DFT results

formula, space group, case, method, remark, result
bare Ir(111), -, "surface Ir atom (bonded to 9 Ir, and to Zr of the adsorbate; level with the adsorbate-free surface's top heavy atom; one of 2 alike) beside intact adsorbed Zr(NMe2)4, coverage 0.98 per nm²", RPBE ΔSCF on r²SCAN+rVV10 geometries, "its lab check passed, but had no case like this", "EB(Ir 4f7/2) (EF = 0, calibrated to one experimental line) 60.27 eV; Ir 4f7/2 chemical shift referenced to the substrate's own Ir 4f7/2 line -0.54 eV"
H2S on fluorinated anatase TiO2(101) (5.2 terminal and 5.2 bridging F per nm²), -, "undissociated, 0.86 molecules/nm²", r²SCAN+rVV10, "the gap nearly closes, so it's sensitive to the cell and method", net Bader charge of the adsorbate 0.04 e; vacuum level shift upon adsorption -0.12 eV
a-InGaZnO4 at a low density of 5.53 g/cm³, -, "Zn atom (bonded to 4 O; 2.47 Å from the defect) at interstitial H (charge -1; as a hydroxyl; nearest metals Ga at 2.4 Å, Zn at 2.5 Å, Ga at 2.7 Å, In at 2.9 Å and Zn at 3.0 Å)", DFT-r2SCAN, "not checked against measurements; a learned potential made the glass; metals trap two of the electrons, and in HSE06 such forms are almost never as stable as charge +1; includes a lasting rearrangement of the glass; without the cell's charged background, about 0.2 eV higher per unit of positive charge; with the core hole its sign may differ", Zn 1s XPS binding energy shift (initial-state approximation) referenced to the mean of all Zn sites in the defect-free film -0.42 eV; initial-state ΔBE(Zn 1s) vs. the same atom without the defect -0.37 eV
substitutional Si on the B site next to V_N in suspended monolayer h-BN, -, -, rev-vdW-DF2, -, equilibrium charge state at midgap 0.00 e
Si30C10O55H30 model of organosilicate glass (SiCOH) with a methyl-to-silicon ratio of 1:3, -, "reaction Si-O + H2 → Si-H + H-O of one molecule with one Si-O bond, mean from a sample of 3 typical bonds", rev-vdW-DF2 on r²SCAN+rVV10 geometries, the same calculation in r2SCAN+rVV10 missed its lab check on reaction energies; the glass is a bond-switching model, "ΔrE relative to the infinitely separated molecule and glass, negative if exoergic 1.31 eV"
a-InGaZnO (In:Ga:Zn = 1:3:6), -, "O atom (bonded to 1 In, 1 Ga and 2 Zn; 3.53 Å from the defect) at interstitial H (charge -1; as H on metal; nearest metals Zn at 1.6 Å, Zn at 1.7 Å, Ga at 2.3 Å, Zn at 2.8 Å and In at 3.1 Å)", HSE06 on r²SCAN geometries, "such values missed their lab check; a learned potential made the glass; usually not the lowest form at this charge; the sign means little, as η is near 1", ¹⁷O quadrupole coupling constant (C_Q) 2.91 MHz
gas-phase dissociative electron attachment e⁻ + Sn(vinyl)4 → Sn(vinyl)3⁻ + C2H3, -, -, r²SCAN-D4//ωB97X-D3(BJ), not checked against measurements, thermodynamic threshold energy at 0 K 1.01 eV
4H-SiC, P63mc, "interstitial Ta, in its lowest form at each charge", DFT-HSE06, not checked against measurements, "lowest of the three principal elastic dipole components, charge +1, Fermi level pinned to the VBM (positive = lattice dilation) 23.4 eV; P2 (principal elastic dipole components ordered P1 ≤ P2 ≤ P3, positive = expansive), q = +1, EF = E_VBM 26.0 eV; maximum eigenvalue of the elastic dipole tensor Pij for q = +1 and EF = E_VBM (positive = expansive) 29.4 eV"
amorphous SiO2 with 4.1 OH per 100 Å² of surface, -, "reaction O-H* + Mo(cht)(CO)3 → O-Mo(CO)3(cht·H)* (Mo(cht)(CO)3 = tricarbonyl(cycloheptatriene)molybdenum) at a full inhibitor layer of butylphosphonic acid (bound by BuPO3H2 + OH* → PC4H10O3* + H2O; 3.4 per nm²), supercell area of 1.45 nm²", r²SCAN+rVV10, not checked against measurements; one patch of a glass that a learned potential made; the slab has a lower form, adsorbed-product state energy with respect to the isolated reactants 1.09 eV
bare Co(0001) versus amorphous SiO2 with 4.1 OH per nm², -, "initial uptake of HfI4 with no inhibitor, precursor at 10 Pa", transition-state theory on r²SCAN+rVV10 (no better than guessing on published processes), "this method missed its lab check on sticking probabilities; first steps on ideal surfaces, not a film's selectivity; one patch of a glass that a learned potential made; the reference surface relaxed to a lower form; the slab has a lower form; this approach missed its lab check on selectivity; uptake on Co(0001) may be too high", "lg of the substrate-to-substrate uptake rate ratio, Co(0001) divided by SiO2, T = 150 °C 0.0; lg of the substrate-to-substrate uptake rate ratio, Co(0001) divided by SiO2, T = 250 °C 0.0; lg of the substrate-to-substrate uptake rate ratio, Co(0001) divided by SiO2, T = 350 °C 0.0"
clean monoclinic HfO2(-111) surface, -, "recoil ejection of O from the surface, kick 25° from the outward normal at a random open azimuth to the O atom, which has 2 O-Hf bonds to the surface and is outermost, 1.31 nm² cell at 0 K, one trajectory after a recoil of 11.14 eV", r²SCAN molecular dynamics, -, restoring force on O at 5.62 fs 5.66 eV/Å; restoring force on O at 11.32 fs 5.30 eV/Å; restoring force on O at 20.02 fs 1.49 eV/Å; restoring force on O at 28.97 fs 1.04 eV/Å; restoring force on O at 40.68 fs 0.68 eV/Å; restoring force on O at 53.57 fs 0.38 eV/Å
Ge, -, "substitutional Se impurity, q = +1, 1 unpaired spin, defect density 1e20 cm⁻³, RTA at 300 K without phonon-carrier scattering", HSE06 (partly with r²SCAN force constants) + T-matrix and Boltzmann transport, "the same calculation in r2SCAN missed its lab check on dopants that give free carriers; leaves out scattering by the defect's spin or reorientation; from a small supercell, whose images affect the defect strongly", frequency up to which the spectral thermal conductivity integrates to 50% of κ_lat 1.1 THz; MFP below which phonons contribute 50% of the lattice thermal conductivity 700 nm
Si, -, "As interstitial, spin magnetic moments of 0 and 1 μB in charge states +1 and 0, respectively", DFT-HSE06, -, mass-weighted displacement ΔQ between charge states +1 and 0 6.93 amu^½ Å; largest shift in atomic position between the relaxed +1 and 0 charge states 0.65 Å
gas-phase dissociative ionization e⁻ + dmp → CH2NMe2⁺ + C2H4 + 2 e⁻, -, parent molecule: 3-dimethylaminopropyl radical, CCSD(T)//ωB97X-D3(BJ), not checked against measurements, thermodynamic threshold energy at 0 K 6.06 eV
gas-phase dissociation Ru(EtCp)Et(CO)2⁺ → Ru(EtCp)(CO)2⁺ (rearranged) + C2H5, -, -, ωB97M-V//ωB97X-D3(BJ), not checked against measurements, E_diss at 0 K 1.28 eV
oxygen interstitial at the coincident-site interface joining Al3Sc(111) to the Ta-terminated WC-type TaN(0001) face, -, "0.87 nm² of interface per solute atom, surface cell ratio 1:4, relative rotation 0°, residual TaN strain -1.6% / -1.6%", RPBE, "the same calculation in r2SCAN missed its lab check; an idealized interface, with no sites tried inside the TaN; the conductor would break within itself first", "Rice-Wang embrittlement energy per solute atom, signed negative for embrittlers and positive for cohesion enhancers, solute ending up on the TaN fracture surface -2.34 eV"
gas-phase reaction Co2(CO)8 → Co2(CO)7 + CO, -, -, ωB97M-V//PBE0-D3(BJ), "not checked against measurements; unsure, as CCSD(T) disagrees; a ground state's spin is unsure", ΔH_298K of reaction 34.0 kJ/mol
LiAg2Al, "Fm-3m, no. 225", -, RPBE + Boltzmann transport, the same calculation in r2SCAN missed its lab check, "carrier mean free path of the electrons at 295 K, as the ρλ product over the electron-phonon resistivity 17.1 nm; current-weighted electron mean free path at 295 K 17.8 nm"
NCHO* → NCO* + H* on Cu(111), -, -, rev-vdW-DF2, this method missed its lab check, "forward barrier Ea,fwd, referenced to the adsorbed reactant 1.00 eV"
bare Cu2O(111), -, "ordered monolayer of the alcohol C18H38O (R-OH → RO* + H*, R = octadecyl, H* on a surface anion)", optB88-vdW on rev-vdW-DF2 geometries, "not checked against measurements; a non-stoichiometric surface may be more stable; a small difference, which magnifies errors; at one density or more, not every molecule is bonded to the surface; at one density or more, protons moved, so the layer isn't quite the equation's product; at one density or more, includes a rearrangement of the surface", "incremental reaction energy per added molecule (3.23 → 4.84 nm⁻², negative if exothermic) -3.1 eV"
Heusler Ni2TaAl, -, -, TASK, not checked against measurements; the lattice has imaginary phonons at 295 K in one or more functionals, "resistivity–mean free path product, constant-λ approximation 11.9 ×10⁻¹⁶ Ω m²"
Mo, "Im-3m, no. 229", glide on (110) with slip vector 1/2[1-11], DFT-r2SCAN, -, slip vector magnitude 2.729 Å
Mo3Si, Pm-3n, "interstitial Mo, having pushed one Si off its site", LAK + defect scattering theory, "not checked against measurements; less reliable, as a host atom has left its site", residual resistivity per atomic percent in the dilute limit 48.4 μΩ cm per at.%
"otherwise H-covered Si(001)-2×1, with one P atom in the nearest like top site that isn't bonded to the site", -, "reaction SiHCl3(g) → SiHCl2* + Cl* (dissociative adsorption) at the two atoms of one dimer (bare Si and bare Si), no H on P, 2.36 nm² cell", r²SCAN+rVV10, -, "R(Si-Si) in the transition-state geometry, new bond 3.08 Å; transition-state interatomic distance of the Cl–Si bond made in the reaction 2.40 Å; TS bond length of the Si–Cl bond that is cleaved 2.17 Å; lower limit of the transition-state imaginary frequency 101 1/cm"